DFT results

HSE06 with spin–orbit coupling predicts that free carriers (electrons) in Th2AlH4 in I4/mcm has a S (600 K, doping 1e+18 cm⁻³) of 7 uV/K, a S (600 K, doping 1e+19 cm⁻³) of 7 uV/K, a S (600 K, doping 1e+20 cm⁻³) of 7 uV/K and a S (600 K, doping 1e+21 cm⁻³) of 5 uV/K. r²SCAN+rVV10 predicts that Mn2HfTe4 in C2/m (at 300 K) has a cutoff frequency for 50% of the phonon heat transport in 100 nm grains of 46 cm^-1 and a cutoff frequency for 90% of the phonon heat transport in 100 nm grains of 110 cm^-1.